First-principles data

tetragonal GaCu2LaGe [#129], (100) facet, 4.2 Å film / LDA / average DOS within approximately ±0.2 eV of the Fermi level: 0.915 states/eV per atom
monoclinic Al4Ni2Co3Ru3 [#10], (100) facet, 12.1 Å film / HSE06 / average DOS within approximately ±0.2 eV of the Fermi level: 0.325 states/eV per atom / spin polarization near EF: -6.98 % / largest on-site spin moment: 1.781 Bohr magnetons